Computed values

When C34H30N4S2 (space group P-1) is calculated with r²SCAN+rVV10, the n-type DOS effective mass is 3.1 m0, the effective conduction band density of states (300 K) is 1.3e+20 cm^-3, the E_CB2 − E_CB1 is 0.97 eV, the m_h* is 5.5 m0, the hole DOS effective mass is 6.1 m0 and the effective valence band density of states (300 K) is 3.8e+20 cm^-3.

We ran r²SCAN+rVV10 on C16H12B2Mn2O6 (space group P2_1/c) and found that its n-type DOS effective mass is 12 m0, its effective conduction band density of states (300 K) is 1e+21 cm^-3, its E_CB2 − E_CB1 is 0.00 eV, its hole DOS effective mass is 28 m0, its effective valence band density of states (300 K) is 3.7e+21 cm^-3 and its energy separation ΔE to the next valence band is 0.00 eV.

When SrCrSi4O10 (space group P4/ncc) is calculated with r²SCAN+U, the n-type DOS effective mass is 0.66 m0, the effective conduction band density of states (300 K) is 1.3e+19 cm^-3, the gap to the next-higher conduction band in the same spin channel is 0.34 eV, the hole DOS effective mass is 37 m0, the effective valence band density of states (300 K) is 5.6e+21 cm^-3 and the valence-band separation E_v1 − E_v2 within the VBM spin channel is 0.00 eV.

When C10H9ClN2O4 (space group P2_1) is calculated with r²SCAN+rVV10, the n-type DOS effective mass is 16 m0, the effective conduction band density of states (300 K) is 1.7e+21 cm^-3, the E_CB2 − E_CB1 is 0.00 eV, the m_h* is 7.5 m0, the hole DOS effective mass is 16 m0 and the effective valence band density of states (300 K) is 1.6e+21 cm^-3.

When MnGa2I2Br6 (space group C2/m) is calculated with r²SCAN+U+rVV10, the n-type DOS effective mass is 0.67 m0, the effective conduction band density of states (300 K) is 1.4e+19 cm^-3, the gap to the next-higher conduction band in the same spin channel is 0.40 eV, the m_h* is 4.0 m0, the hole DOS effective mass is 4.3 m0 and the effective valence band density of states (300 K) is 2.3e+20 cm^-3.

When C14H10IN (space group Cc) is calculated with r²SCAN+rVV10, the n-type DOS effective mass is 6.8 m0, the effective conduction band density of states (300 K) is 4.5e+20 cm^-3, the E_CB2 − E_CB1 is 0.00 eV, the m_h* is 7.4 m0, the hole DOS effective mass is 9.5 m0 and the effective valence band density of states (300 K) is 7.3e+20 cm^-3.

We ran r²SCAN+U on MnH2CPO6 (space group C2/m) and found that its n-type DOS effective mass is 20 m0, its effective conduction band density of states (300 K) is 2.3e+21 cm^-3, its gap to the next-higher conduction band in the same spin channel is 0.00 eV, its m_h* is 28 m0, its hole DOS effective mass is 17 m0 and its effective valence band density of states (300 K) is 1.7e+21 cm^-3.

We ran r²SCAN+rVV10 on CsRb3K2As2 (space group P3m1) and found that its n-type DOS effective mass is 0.17 m0, its effective conduction band density of states (300 K) is 1.7e+18 cm^-3, its E_CB2 − E_CB1 is 1.97 eV, its m_h* is 2.6 m0, its hole DOS effective mass is 5.3 m0 and its effective valence band density of states (300 K) is 3e+20 cm^-3.

We ran DFT (r2SCAN) on Sc2TiS4 (space group C2/m) and found that its n-type DOS effective mass is 4.0 m0, its effective conduction band density of states (300 K) is 2e+20 cm^-3, its gap to the next-higher conduction band in the same spin channel is 0.03 eV, its m_h* is 1.4 m0, its hole DOS effective mass is 2.2 m0 and its effective valence band density of states (300 K) is 8.3e+19 cm^-3.

We ran r²SCAN+U on Tl3Mn2VF9 (space group P-3m1) and found that its n-type DOS effective mass is 0.73 m0, its effective conduction band density of states (300 K) is 1.6e+19 cm^-3, its gap to the next-higher conduction band in the same spin channel is 1.04 eV, its absolute energy difference between the majority- and minority-spin conduction band edges is 0.06 eV, its hole DOS effective mass is 34 m0 and its effective valence band density of states (300 K) is 4.9e+21 cm^-3.

We ran DFT (r2SCAN) on KY(CN2)2 (space group Pbcn) and found that its n-type DOS effective mass is 1.5 m0, its effective conduction band density of states (300 K) is 4.4e+19 cm^-3, its E_CB2 − E_CB1 is 0.04 eV, its m_h* is 4.3 m0, its hole DOS effective mass is 7.6 m0 and its effective valence band density of states (300 K) is 5.3e+20 cm^-3.

We ran r²SCAN+rVV10 on C11H10N2O2 (space group P2_1) and found that its n-type DOS effective mass is 8.0 m0, its effective conduction band density of states (300 K) is 5.6e+20 cm^-3, its E_CB2 − E_CB1 is 0.21 eV, its m_h* is 7.7 m0, its hole DOS effective mass is 9.1 m0 and its effective valence band density of states (300 K) is 6.9e+20 cm^-3.